Calculated properties

Crystal & Space group & System & Functional & Result \\
\hline
MgAg$_2$SiSe$_4$ & I-42m, no. 121 & uniaxial strain ∥ [001]: +1.5% & PET-MAD-S 1.6 (machine-learned potential) & min. optical phonon freq. at Γ (imag. as negative) 45.07 cm⁻¹ \\
CdAl$_2$SeTe$_3$ & P1, no. 1 & under uniaxial strain of +3% in the [010] direction, other dimensions fixed & r²SCAN & min. optical phonon freq. at Γ (imag. as negative) 52.93 cm⁻¹; mean high-frequency relative permittivity 6.583; static refractive index n(0) averaged over directions 2.566 \\